formula & symmetry & system & method & mean atomic volume [Å^3/atom] \\
\hline
Ba2CaHf3O9 & Amm2 & -1.2% uniaxial strain along [100] & PET-OMAD-S (machine-learned potential) & 14.0 \\
monoclinic CoRuNi2 & C2/m & - & DFT-PBE & 11.7 \\
Cd3GeS4 & R3m & - & PET-OMAD-S (machine-learned potential) & 19.7 \\
tetragonal Y2Se2Te & I-4m2 & at a pressure of 2 GPa & DFT-PBE & 33.0 \\